When an In atom (bonded to 5 O; 2.81 Å from the defect) at an O vacancy holding one H (charge -1; as H on metal; the missing O was bonded to 3 In; nearest metals In at 1.9 Å, In at 2.0 Å, In at 2.4 Å, In at 2.7 Å and Zn at 4.0 Å) in amorphous In-Zn oxide (In:Zn = 5:1) is calculated with HSE06 on r2SCAN geometries (remark: such values missed their lab check, which had only other elements; a learned potential made the glass; the structure isn't a minimum in HSE06; it may ionize in a larger cell; metals trap two of the electrons, and in HSE06 such forms are almost never as stable as charge +1), the ¹¹⁵In NQCC (C_Q) is 252 MHz.
We ran rev-vdW-DF2 on substitutional Hf at a site 4.6 Å below the W(100) surface and found that its Hf z-coordinate relative to the top atoms of the clean slab (positive towards vacuum) is -4.63 angstrom, its shift of Hf from its lattice site is 0.02 angstrom, its shortest Hf–W distance is 2.76 angstrom, its QTAIM charge of Hf is 1.10 e and its maximum atomic displacement d_max in the host is 0.05 angstrom.
We ran r2SCAN-D4//ωB97X-D3(BJ) on the gas-phase dissociative ionization e⁻ + Fe(allyl)2 → Fe(allyl)⁺ + allyl + 2 e⁻ (remark: not checked against measurements; a ground state's spin is unsure) and found that its thermochemical threshold Eth(0 K) is 9.97 eV.
When the gas-phase addition of NH₃ to MoO₂Br₂ to form Mo(NH₂O)(OH)Br₂ is calculated with ωB97X-D3(BJ), the ΔS_rxn at 298 K and 1 bar is -129.3 J/(mol K) and the ΣZPE(products) − ΣZPE(reactants) is 11.9 kJ mol⁻¹.